compound  case  functional  remark  Bader charge on the reacting Mg in the TS [e]  Bader charge on the reacting O in the TS [e]  Bader charge on the reacting C in the TS [e]  Bader charge on the reacting F in the TS [e]
bare (100)-oriented MgO substrate  etch step COF2(g) → COF (on 1 Mg and 1 O) + F (on 2 Mg) (COF2 breaking its C-F bond), A$_{cell}$ = 1.41 nm²  r²SCAN+rVV10  the saddle covers only a later part of the step; the saddle may be that of another motion; charges from the smooth valence density  1.69  -1.42  2.37  -0.89